- cubic NbO(110) grown on C40 NbGe₂(10-10): r2SCAN+rVV10 work of separation 2.15 J/m2, closest atomic contact across the interface 2.04 angstrom, Φ(film) − Φ(substrate) -1.26 eV
- orthorhombic TiSi(110) contact to cubic BaSnO₃(110): r2SCAN+rVV10 with HSE06 band edges (remark: this method failed a lab check: a barrier's change between two metals on one substrate) electron barrier height -0.44 eV, hole barrier height 3.03 eV
- rhombohedral IrF₃(10-14)/trigonal GeO₂(10-11) junction: r2SCAN+rVV10 with HSE06 band edges barrier height for holes going from the film to the substrate 1.21 eV, barrier height for electrons going from the substrate to the film -0.99 eV
- F-43m BeSe(110) on P4mm BaTiO3(100): r2SCAN+rVV10 work of separation 0.55 J/m2, closest atomic contact across the interface 1.49 angstrom, dipole-induced potential shift at the interface 0.54 eV
- orthorhombic YF₃(101)/trigonal La₂O₃(0001) junction: r2SCAN+rVV10 with HSE06 band edges barrier height for holes going from the film to the substrate -3.70 eV, barrier height for electrons going from the substrate to the film 1.34 eV
- a-Mg₀.₈Ta₀.₂O₁.₃/SiGe₃ stack: r2SCAN with hybrid band edges (remark: a learned potential made the glass; this method failed its lab check) conduction-edge offset (barrier for electrons) 2.367 eV, valence-edge offset (barrier for holes) 2.953 eV
- AlB2-type YSi₂(10-10) grown on zircon-type ZrSiO₄(100): r2SCAN+rVV10 closest atomic contact across the interface 1.83 angstrom, dipole-induced potential shift at the interface 0.66 eV
- a-Ti₀.₇Sc₀.₃O₁.₈₅/GaN stack: dielectric-dependent PBE0 (remark: a learned potential made the glass) calculated insulator band gap 4.880 eV
- NiSb2 on InAlAs2(110): DFT (r2SCAN) interfacial energy 0.87 J/m2
- Ru₃W on top of a-ZrO₂: r2SCAN with HSE06 band edges (remark: a learned potential made the glass; doubtful) hole barrier height 3.564 eV
- Rh₂Ge/AlN(0001) Schottky junction: r2SCAN with HSE06 band edges (remark: this method failed its lab check) electron barrier height 2.54 eV, hole barrier height 3.07 eV
- CoSi/ZnO(10-10) Schottky junction: DFT (r2SCAN) interfacial energy 1.24 J/m2